First-principles data

r²SCAN gives Co2CuGe3 in No. 62 a volume of 13.5 Å³/atom. r²SCAN gives Mn2ZnAl in No. 123 a density of 6.06 g/cm³, an energy above competing phases of 26 meV/atom, a cohesive energy of 3.07 eV/atom and a states at Fermi level of 0.46 per eV per atom.